Calculated properties

When the reaction of [BF3-OH]⁻ with HF in water that breaks the B-O bond of the anion (direct mechanism with no adduct intermediate, 3 additional explicit waters, etchant concentration 1 mol/L) is calculated with DLPNO-CCSD(T)/CBS//B3LYP-D4 plus ωB97M-V/SMD solvation (remark: this method missed its lab check), the relative Gibbs energy of the pre-reactive complex (25 °C, separated reactants as zero) is 17.0 kJ/mol, the free energy of activation (ΔG‡) measured from the separate reactants for replacing the B-O bond with B-F at 25 °C is 107.0 kJ/mol and the ΔG of the product complex vs. separated reactants (25 °C) is -8.9 kJ/mol. When the aqueous cleavage of the Si-N bond of Si(SiH3)2(NH2)-NHSiH3 (a cluster model of silicon-rich nitride) by acid hydrolysis with H3O⁺ (3 further explicit waters, etchant at 1 mol/L, associative path) is calculated with ωB97M-V/C-PCM//B3LYP-D4 (remark: this method missed its lab check), the relative Gibbs energy of the pre-reactive complex (25 °C, separated reactants as zero) is -14.3 kJ/mol, the Gibbs free energy of the first transition state (Si-O bond formation and H transfer) relative to the separated reactants at 25 °C is 15.8 kJ/mol, the G_rel of the 1st intermediate (adduct, T = 25 °C, referenced to separated reactants) is 13.0 kJ/mol, the free energy of the second transition state (2 hydrogen transfers) with respect to the isolated reactants at 25 °C is 24.4 kJ/mol, the ΔG(separated reactants → adduct Int2) at 25 °C is -30.3 kJ/mol and the ΔG of the product complex vs. separated reactants (25 °C) is -22.6 kJ/mol. We ran PBE0-D3(BJ)/SMD//B3LYP-D4 on the aqueous cleavage of the Si-N bond of Si(NH2)2F-NHSiH3 (a cluster model of silicon nitride) by OH⁻ with N(CH3)4⁺ (3 further explicit waters, etchant at 1 mol/L, its parts already together, associative path) (remark: this method missed its lab check) and found that its relative Gibbs energy of the pre-reactive complex (25 °C, separated reactants as zero) is 21.6 kJ/mol, its Gibbs free energy of the first transition state (Si-O bond formation and H transfer) relative to the separated reactants at 25 °C is 46.0 kJ/mol, its G_rel of the 1st intermediate (adduct, T = 25 °C, referenced to separated reactants) is -9.3 kJ/mol, its relative free energy of the second transition structure (H transfer) at 25 °C, with the sum of the isolated reactants set to zero is 26.9 kJ/mol, its ΔG(separated reactants → adduct Int2) at 25 °C is 30.5 kJ/mol and its ΔG of the product complex vs. separated reactants (25 °C) is -32.5 kJ/mol. We ran ωB97M-V/C-PCM//B3LYP-D4 on the aqueous cleavage of the Si-Ge bond of Si(GeH3)2(OH)-GeH3 (a cluster model of SiGe) by HF2⁻ (3 further explicit waters, etchant at 1 mol/L, associative path) (remark: this method missed its lab check) and found that its relative Gibbs energy of the pre-reactive complex (25 °C, separated reactants as zero) is 23.5 kJ/mol, its first transition-state Gibbs energy referenced to infinitely separated reactants (silicon–fluorine bond formation and 2 hydrogen transfers, 25 °C) is 50.2 kJ/mol, its G_rel of the 1st intermediate (adduct, T = 25 °C, referenced to separated reactants) is 33.1 kJ/mol, its Gibbs energy of the Si–Ge cleavage transition state (TS2) at 25 °C measured from the reactants at infinite separation is 52.0 kJ/mol, its ΔG(INT3) vs. separated reactants (bond broken, new group on the center, 25 °C) is 62.9 kJ/mol and its fourth transition-state free energy with respect to infinitely separated reactants (hydrogen transfer, 25 °C) is 63.6 kJ/mol.